DFT results

We ran PET-OMat-S (machine-learned potential) on In2AlGaB2Sb6 (P1) and found that its lowest optical phonon frequency at Γ (imaginary shown as negative) is 40.28 cm⁻¹. We ran r²SCAN on Cd2SnPbGe2P2As2 (P1) (remark: without LO-TO splitting) and found that its ω_max(Γ) is 320 cm⁻¹. When SbSeS (Cm, No. 8) is calculated with rev-vdW-DF2 (remark: doubtful: the cell and its end members may not have kept one structure), the alloy formation enthalpy from the C2/m parent compounds SbSe2 and SbS2 is 9.669 meV atom⁻¹. When BaCaLa2Rh (P4/mmm, No. 123) is calculated with optB88-vdW, the cell volume per atom is 37.2 Å³ per atom. We ran GGA-PBEsol on Mo2RhCu (Pmmm, No. 47) and found that its density is 10.75 g/cm3, its average distance from each atom to its closest neighbor is 2.612 Å, its unit cell dimension a is 2.671 Å, its lattice constant b is 3.948 Å, its lattice parameter c is 5.250 Å and its avg. NN distance at the Cu site (12 neighbors) is 2.692 Å. When Y2ScRh3Ni3In3 (Imm2, No. 44) is calculated with GGA-PBEsol, the K_0 is 133 GPa. We ran r²SCAN on CaMg5La4 (P2/m) (remark: doubtful: the cell and its end members may not have kept one structure) and found that its alloy formation enthalpy from the R-3m parent compounds Ca3La2 and Mg3La2 is -15.00 meV atom⁻¹. When Ca3GeO5 (P-43m, No. 215) is calculated with LDA, the cell volume per atom is 13.8 Å³ per atom. We ran GGA-PBEsol on NbW3RuC5 (P3m1, No. 156) and found that its K_0 is 370 GPa. We ran HSE on Rb2SiH6 (Fm-3m, No. 225) (fixed Cs2SiH6 cell) and found that its calculated lowest direct bandgap is 3.189 eV. When Ta3Fe (P4/mmm, No. 123) is calculated with EAM (force field) (remark: doubtful: it relaxed to a cell whose proportions differ from the given one's by over 8%), the cell volume per atom is 15.9 Å³ per atom. When CaZnSSe (Pmm2, No. 25) is calculated with GGA-PBEsol, the lowest optical phonon frequency at Γ (imaginary shown as negative) is 57.57 cm⁻¹, the average ε_∞ is 5.321 and the orientationally averaged refractive index in the long-wavelength limit is 2.307. We ran r2SCAN+D3(BJ) on Ti2VCu (P42/mmc, No. 131) and found that its E_f is -0.03 eV/atom. We ran SCAN on Pb5Si3 (P-43m, No. 215) and found that its average DOS within approximately ±0.2 eV of the Fermi level is 0.132 states/eV per atom. When TlSbF6 (R-3m, No. 166) is calculated with WC, the calculated lowest direct bandgap is 4.647 eV. When Al8AsN7 (F-43m, No. 216) is calculated with r²SCAN, the CBM effective mass is 0.29 m0. When MoRu (P-6m2) is calculated with r²SCAN, the intrinsic resistivity at 300 K is 17.8 uOhm cm. When LaAu2Si2 (I4/mmm) is calculated with GGA-PBEsol, the average DOS within approximately ±0.2 eV of the Fermi level is 0.389 states/eV per atom, the intraband plasma frequency ω_p (isotropic average) is 5.163 eV, the Drude ħω_p (ab-plane component) is 5.615 eV, the intraband plasma frequency ω_p (E ∥ c) is 4.116 eV, the directionally averaged resistivity–mean free path product is 14.20 10⁻¹⁶ Ω m² and the (ρλ)_ab is 12.16 10⁻¹⁶ Ω m². When HfZrNi4Cu6 (Immm, No. 71) is calculated with vdW-DF2, the E_f is -0.17 eV/atom. When SnPbGe3Si3 (Pm, No. 6) ((001)-plane biaxial strain: -0.8%) is calculated with SevenNet-0 (machine-learned potential), the cell volume per atom is 25.9 Å³ per atom. When cubic Pt3Al ((001)-plane biaxial strain: -3.6%) is calculated with LDA, the average DOS within approximately ±0.2 eV of the Fermi level is 0.630 states/eV per atom, the ⟨v_F⟩ is 3.999 10⁵ m/s, the strain energy is 50.54 meV atom⁻¹ and the mean biaxial stress (tension positive) is -16.67 GPa. We ran GGA-PBEsol on Ga2In3As3Sb2 (Imm2) and found that its G_VRH is 26.22 GPa, its E_VRH is 67.55 GPa, its Poisson's ratio (Voigt–Reuss–Hill average) is 0.288, its hardness (Vickers, empirical estimate) is 3.959 GPa, its polycrystalline longitudinal sound velocity is 3.973 km s⁻¹ and its aggregate shear-wave velocity V_S is 2.166 km s⁻¹. We ran LDA on Co2FeSi (Fm-3m) (+2.25% biaxial strain in the (001) plane) (remark: without LO-TO splitting) and found that its ω_max(Γ) is 336 cm⁻¹. We ran HSE on TiNbZn2 (P4/mmm, No. 123) (remark: doubtful: it includes the strain energy of another functional's geometry) and found that its E_f is -0.15 eV/atom. We ran SevenNet-0 (machine-learned potential) on NaInSnF6 (P312, No. 149) (+1% equibiaxial strain in (0001), other strain components zero) (remark: without LO-TO splitting) and found that its ω_max(Γ) is 512 cm⁻¹. When Ta2V3CN4 (P3m1, No. 156) is calculated with r²SCAN, the intrinsic resistivity at 300 K is 41.2 uOhm cm. When TaNi4 (I4/m, No. 87) is calculated with LDA, the average DOS within approximately ±0.2 eV of the Fermi level is 1.177 states/eV per atom. When B2NP (P-4m2, No. 115) is calculated with PBEsol on HSE06 bands + spin-orbit coupling, the directionally averaged electron mobility at 300 K is 680.7 cm²/(V s), the electron mobility perpendicular to the c axis at 300 K is 837.4 cm²/(V s), the μ_e,∥c (300 K) is 367.4 cm²/(V s), the direction-averaged hole drift mobility at 300 K is 477.2 cm²/(V s), the hole mobility in the ab plane at 300 K is 485.0 cm²/(V s) and the hole mobility along the c axis at 300 K is 461.6 cm²/(V s). We ran LDA on Ga2SbTe2Se2 (Cm, No. 8) (remark: doubtful: it includes the strain energy of another functional's geometry) and found that its E_f is -0.19 eV/atom. We ran LDA on MoTaAlC (P63mc, No. 186) and found that its cell volume per atom is 13.4 Å³ per atom. When HfZrSe2Te2 (Pm, No. 6) is calculated with r2SCAN+D3(BJ), the cell volume per atom is 28.1 Å³ per atom. We ran GGA-PBEsol on NaCaBN2 (I-4m2, No. 119) (remark: without LO-TO splitting) and found that its ω_max(Γ) is 1662 cm⁻¹.